Compound; Symmetry; System; Functional; Remark; a_iso(⁷³Ge) [MHz]; ⁷³Ge dipolar hyperfine constant T (A∥ = a_iso + 2T) [MHz]
alpha-quartz GeO₂; P3₁21, no. 152; Ti at the Ge position (Ti(Ge)), charge +1, spin 1/2, about C1 symmetry, nucleus: Ge with 4 O at 1.73 to 1.76 Å, 4.36 Å from the atom with the most spin; PBEsol on HSE06 geometries; "a lower, rearranged state exists; the isotropic part lacks core polarization"; 1.76; -0.02
Ge; -; Hg at a substitutional site (Hg(Ge)), at the measured lattice, charge 0, spin 1, about C3v symmetry, nucleus: Ge with 4 Ge at 2.45 Å, 6.19 Å from the atom with the most spin, mean of 6 alike; DD-PBE0 on HSE06 geometries; "the ground state is unsure; probably depends on the cell's size; sensitive to the k-mesh; the isotropic part lacks core polarization"; -1.59; -0.96